Simulation summary

compound & system & method & remark & reaction energy of the ligand's uptake [eV] \\
\hline
α-AlF3 (01-12) surface with one additional AlF3 unit on it & reaction Al* + F* + iPrOH(g) → Al(OiPr)* + HF(g) at the added Al atom (originally bonded to 5 F), cell area 1.92 nm² & r²SCAN+rVV10 & not checked against measurements & -0.15 \\